[r2SCAN+rVV10 shifted to the HSE06 gap] K2CuGeBr5 (space group Cmc21, No. 36): refractive index in the long-wavelength limit = 1.98, high-frequency dielectric constant ε∞ = 3.92, refractive index at 589 nm = 2.05, long-wavelength refractive-index anisotropy = 0.062, Δn at 589 nm = 0.076, optical absorption edge at 1 μm⁻¹ (direct transitions only) = 3.43 eV
[r2SCAN+U shifted to the HSE06 gap] YFeGe2O7 (space group C2/m, No. 12): refractive index in the long-wavelength limit = 1.88, high-frequency dielectric constant ε∞ = 3.53, refractive index at 589 nm = 1.92, long-wavelength refractive-index anisotropy = 0.050, Δn at 589 nm = 0.057, V-number = 31